First-principles data

compound & case & method & remark & result \\
\hline
isolated Mn adatom at the A-type step (square microfacet) of Pd(111) & - & GGA-PBEsol & - & step attachment energy at the ascending step edge, relative to the terrace (negative if bound to the step) -0.924 eV \\
clean tantalum (110) surface & ordered monolayer of the phosphonic acid C4H11O3P (R-PO(OH)2 → RPO3* + H2, R = butyl), 2-molecule cell, 5.21 molecules/nm² & optB88-vdW on rev-vdW-DF2 geometries & not checked against measurements; noisy by about 0.05 eV & surface work function prior to functionalisation 4.99 eV \\
the reaction SiH2I2* → SiH2I* + I* on Ru/Si-terminated CsCl-type RuSi(110) precovered with 14.4 Si per nm² & 0.97 nm² cell & rev-vdW-DF2 & this method missed its lab check on clean surfaces' barriers & intrinsic activation energy of the surface step, from the adsorbed reactant 0.63 eV; E$_a$,app (from the gas-phase reactant) 0.08 eV \\
gaseous Ti(NHMe)(OMe)3 & name: trimethoxo(methylamido)titanium & G0W0@ωB97X-D3(BJ)//ωB97X-D3(BJ) & not checked against measurements & ionisation energy of occupied level 13, counted from the highest, degenerate levels grouped 15.3 eV; ionisation energy of occupied level 14, counted from the highest, degenerate levels grouped 15.4 eV; ionisation energy of occupied level 15, counted from the highest, degenerate levels grouped 15.9 eV; ionisation energy of occupied level 16, counted from the highest, degenerate levels grouped 21.2 eV; ionisation energy of occupied level 17, counted from the highest, degenerate levels grouped 21.7 eV; ionisation energy of occupied level 18, counted from the highest, degenerate levels grouped 26.4 eV \\